Simulation summary

Hg2SiGeSe2 (Pc, no. 7) by PBEsol (remark: doubtful: the cell and its end members may not have kept one structure) → energy of mixing from HgGeSe and HgSiSe in the Pmn21 structure -0.338 meV/atom